We ran r2SCAN ΔSCF on r2SCAN+rVV10 geometries on a C atom (in CH4AlO; bonded to 3 H and Al) of the adsorbed product of the step O-AlMe2* + H2O → O-AlMe(OH)* + CH4 (earlier: AlMe3 monomer binds at O-H and loses Me as CH4) on hydroxylated (0001) surface of α-Al2O3 with a bridging OH density of 15.3 nm⁻² (0.73 nm⁻² coverage) (remark: not checked against measurements; the product may have lower forms) and found that its ΔBE(C 1s) vs. C bonded to 3 H and Al in AlMe3(g) is -2.11 eV, its initial-state C 1s binding-energy shift vs. C bound to 3 H and Al in gas-phase trimethylaluminum is -1.31 eV and its final-state (screening) part of the C 1s shift (relative to C bonded to 3 H and Al in gaseous AlMe3) is -0.80 eV.

We ran B2GP-PLYP-D3(BJ)//ωB97X-D3(BJ) on the gas-phase dissociative electron attachment e⁻ + GaMe(vinyl) → GaMe + C2H3⁻ (remark: not checked against measurements) and found that its thermochemical threshold at 0 K is 1.20 eV.

We ran DFT (r2SCAN) on scandium-doped Hf0.5Zr0.5O2 in the polar Pca2_1 phase, Sc on 6.25% of cation sites with compensating V_O on 1.56% of O sites (zero pressure, single Hf15Zr15Sc2O63 SQS realization, uniform (no nucleation or domain walls) switching via Pbcm with through-plane O displacement past the cations) (remark: not checked against measurements) and found that its activation barrier for ferroelectric switching is 159.9 meV per formula unit, its ΔE(reversed − initial), same dopant site occupancy is 2.6 meV per formula unit and its ferroelectric polarization Ps along c, half of the total reversal 2P_s is 67.9 μC cm⁻².

When a Ga atom (bonded to 4 O; 3.61 Å from the defect) at interstitial H (charge -1; as H on metal; nearest metals In at 1.7 Å, Ga at 2.7 Å, Zn at 3.0 Å, Zn at 3.3 Å and Ga at 3.5 Å) in amorphous InGaZnO4 of low density (5.24 g/cm³) is calculated with HSE06 on r2SCAN geometries (remark: such values missed their lab check; a learned potential made the glass; usually not the lowest form at this charge), the ⁷¹Ga QCC (C_Q) is -10.3 MHz.